the reaction H2O2* → 2 OH* on Ir(111) precovered with 1.9 (EtCp) per nm², 1.61 nm² cell
functional: rev-vdW-DF2
TS bond distance of the cleaving O–O bond: 1.60 Å
imaginary frequency of the transition state (magnitude, rigid slab): 338 1/cm
total net Bader charge of the adsorbed species in the TS geometry: -0.16 e
zero-point energy contribution to the forward activation barrier: -0.03 eV